Simulation summary

dissociation of adsorbed cyclo[CCH$_2$CH$_2$CHCH(O)CH$_2$CH$_2$CH] into cyclo[CCCH$_2$CH$_2$CH(O)CHCH$_2$CH$_2$]* and H* on Ir(211)
functional: rev-vdW-DF2
d(C–H) at the transition state for the bond being cleaved: 1.46 angstrom
magnitude of the TS imaginary frequency with the slab atoms held fixed: 656 cm^-1
total net Bader charge of the adsorbed species in the TS geometry: -0.61 e
ΔZPE‡ (forward): -0.13 eV

bare Cu(111) substrate, ordered monolayer of the carboxylic acid C12H24O2 (R-COOH → RCOO* + ½ H2, R = undecyl)
functional: rev-vdW-DF2
remark: this kind of calculation missed its lab check
molecular areal density of lowest energy per molecule (candidates 3.64, 4.55 and 5.21): 4.55 molecules/nm²

the gas-phase dissociative ionization e⁻ + Te(SiH3) → Te⁺ + SiH3 + 2 e⁻
functional: r²SCAN-D4//ωB97X-D3(BJ)
remark: not checked against measurements
thermochemical threshold at 0 K: 11.63 eV

(Ca, Ta)-codoped w-GaN with Ca on 25% and Ta on 12.5% of cation sites, stress-free, one quasi-random Ga30Ca12Ta6N48 cell
functional: PBEsol
remark: not checked against measurements; functionals disagree widely
k_t²: 0.9 %

glassy InGaZnO$_4$, O atom (of a hydroxyl; neighbours Ga at 1.92 Å (which has 4 O), Zn at 2.16 Å (5 O); H at 0.975 Å; 0.97 Å from the defect) at interstitial H (charge +1; as a hydroxyl; nearest metals Ga at 2.3 Å, Zn at 2.4 Å, Zn at 2.6 Å, In at 2.8 Å and In at 2.8 Å), 1 eV broadening, energy scale calibrated to ZnO's measured peak
functional: LAK with a full core hole on r²SCAN geometries
remark: such values missed their lab check; a learned potential made the glass; includes a lasting rearrangement of the glass
O K-edge onset energy (σ = 0.25 Mb): 533.48 eV
normalized first moment of the O K-edge XAS spectrum over 528–548 eV: 539.21 eV
X-ray absorption peak energy E$_p$ (O K edge, 1st of 2 peaks): 536.8 eV
O K-edge NEXAFS peak energy (2nd peak out of 2): 542.7 eV

gas-phase reaction Mo(NMe2)5 → Mo(NMe2)4 + NMe2
functional: a collision-limit estimate on ωB97M(2)//PBE0-D3(BJ)
remark: not checked against measurements
upper-limit estimate of log10(k$_∞$ / s⁻¹) at T = 200 °C: 4.6
upper-limit estimate of log10(k$_∞$ / s⁻¹) at T = 300 °C: 7.1
upper-limit estimate of log10(k$_∞$ / s⁻¹) at T = 400 °C: 8.9

zirconium diboride (space group #191), Zr-site Cu, rich limits set by the pure elements or spontaneous vacancies, ignoring other compounds
functional: optB86b-vdW on r²SCAN geometries
remark: not checked against measurements; may not be converged with the cell's size
Cu impurity formation energy in the Zr-rich limit, referenced to bulk Cu: 4.95 eV
Cu impurity formation energy in the B-rich limit, referenced to bulk Cu: 1.79 eV

AlH$_2$(Me-amd)* decomposition to AlH$_2$* and Me-amd* over Al/Sc-terminated Al$_3$Sc(111), Me-amd: N,N'-dimethylacetamidinate
functional: harmonic transition-state theory on RPBE//rev-vdW-DF2
remark: DFT didn't follow the whole path; the reactant is unbound in this method, so this means little
200 °C forward rate constant, log10(k/s⁻¹): 13.0
300 °C forward rate constant, log10(k/s⁻¹): 13.1
400 °C forward rate constant, log10(k/s⁻¹): 13.1

a 2-atom Ir cluster on bare α-Al2O3(0001), unreacted with the surface
functional: r²SCAN+rVV10
remark: this method missed its lab check; the heaped form may be barely stable, or a saddle; the flat form isn't level
energy of the heaped or upright form less the flat-lying form: 0.85 eV

cubic diamond (carbon), substitutional Zn, charge -2
functional: HSE06 (partly with r²SCAN force constants) + T-matrix
remark: not checked against measurements; from a small supercell, whose images affect the defect strongly
resonance frequency for phonon scattering: 8.1 THz

amorphous In-Ga-Zn-O (In:Ga:Zn = 2:3:1), In atom (bonded to 6 O; 2.42 Å from the defect) at an O vacancy holding two H (charge 0; as two H on metals; the missing O was bonded to 2 In, 1 Ga and 1 Zn; nearest metals In at 1.8 Å, Ga at 2.1 Å, Zn at 2.4 Å, In at 2.4 Å and In at 3.4 Å)
functional: LAK on r²SCAN geometries
remark: such values missed their lab check, which had only other elements; a learned potential made the glass
¹¹⁵In NMR quadrupolar coupling parameter C_Q: -286 MHz

elementary step CH_ads → C$_{ads}$ + H_ads at the Si-terminated NiSi$_2$(111) surface
functional: harmonic transition-state theory on optB88-vdW//rev-vdW-DF2
remark: the same calculation in rev-vdW-DF2 missed its lab check on barriers
200 °C forward rate constant, log10(k/s⁻¹): -3.5
300 °C forward rate constant, log10(k/s⁻¹): -0.5
400 °C forward rate constant, log10(k/s⁻¹): 1.5
log10 of the backward rate constant in site⁻¹ s⁻¹ at 300 °C and unit coverages: 6.9

isolated slab with 8 metal-atom layers built from bulk P21/c HfO$_2$ in the (110) orientation, with 1 H2O taken up on each face per 38 Å² cell
functional: r²SCAN+rVV10
remark: not checked against measurements; sensitive to the arrangement of H; the k-mesh can miss a band edge
electron affinity E$_{vac}$ − E$_C$ (bulk E$_C$, avg. of both faces): 2.37 eV

hydroxylated anatase TiO$_2$(001) at a terminal OH coverage of 4.7 nm⁻², C atom (in C2H5Zn; bonded to 3 H and C) of the adsorbed product of the step O-H* + ZnEt2 → O-ZnEt* + C2H6, coverage 0.78 per nm²
functional: r²SCAN on r²SCAN+rVV10 geometries
remark: the real surface's full reconstruction is left out; the product may have lower forms
ground-state partial charge on C from Bader analysis: -0.02 e
Bader charge on C in the core-hole state, including the charge of the hole: -1.07 e
number of electrons gained by the adsorbate on core-hole formation from Bader analysis, which overestimates the charge transfer: 0.10

gas-phase reaction P(OtBu)3 → P(OH)(OtBu)2 + Me2C=CH2
functional: PBE0-D3(BJ)
remark: not checked against measurements
single-step enthalpy barrier at 298 K: 201.8 kJ/mol
Δ‡S (one step, 298 K, 1 bar): 18 J/(mol K)

otherwise hydrogen-terminated Ge(110) surface, band of the Ge-H stretch of GeH bonded to three Ge (mixed with the Si-H stretch of SiH bonded to Ge; one mode per cell) at the reacting site after the step SiH3* → SiH* + H2(g) (at two bonded surface atoms (Ge-SiH3 and Ge-H)), 1.4 nm² cell
functional: rev-vdW-DF2
remark: the product may have lower forms
average length of the stretching bonds: 1.552 angstrom